First-principles data

crystal & symmetry & observed & method & formation energy per atom [eV atom⁻¹] \\
\hline
Cs2AgBr4 & #139 & - & r²SCAN+rVV10 & -1.35 \\
Li3N & #223 & Li3N (P6/mmm): formation enthalpy = -164.56 kJ/mol, or -0.42639 eV/atom (298 K) & DFT-r2SCAN & -0.25 \\